DFT results

Compound	Space group	System	Method	Remark	Result
CsKLi4LaAcAs4	Cm	-	r²SCAN	-	hole mass (harmonic mean over directions) 0.405 m_e; shear modulus (Hill average) 22.96 GPa; Young's modulus (Hill average) 55.26 GPa; highest zone-centre vibration of the computed cell 381.0 cm⁻¹; energy of mixing from K2Li4LaAcAs4 and Cs2Li4LaAcAs4 in the C2/m structure 9.860 meV/atom; Poisson's ratio (Hill average) 0.204
V$_4$SnC$_2$Se	P$\bar{6}$m2	-	MS2	-	calculated band gap 0.00 eV
LaAu2Sn2	I4/mmm	-	HSE06	without LO-TO splitting	highest zone-center phonon 197 cm⁻¹
NbCrMo	Imma	-	r²SCAN	-	volume 15.5 Å³ per atom
TaWPt$_6$	P$\bar{6}$m2	-	PBEsol	-	formation energy -0.49 eV per atom
Ti3Ga	Cmcm	on the lattice of Ti3Si	r²SCAN	-	phonon-limited resistivity at 300 K 52.7 μΩ cm
Ag2BiGaSe4	I-4	-	r²SCAN	without LO-TO splitting	highest zone-center phonon 224 cm⁻¹
Sr$_2$Ni$_3$	Immm	-	PBEsol	-	formation energy 0.01 eV per atom
Sc$_2$Ni$_3$Rh$_3$B$_4$	Cmmm	-	PBEsol	-	formation energy -0.60 eV per atom
ZnInAsSe	R3m	+1% equibiaxial strain in (0001)	TM	-	energy relative to the unstrained cell 1.374 meV/atom; mean in-plane stress, positive in tension 1.040 GPa
ordered SnS$_{0.75}$Se$_{0.25}$	P4/mmm	-	PBEsol	-	volume 24.3 Å³ per atom
Y2ZnGeO6	R3	-	HISS+SOC	doubtful	hole mass (harmonic mean over directions) 1.829 m_e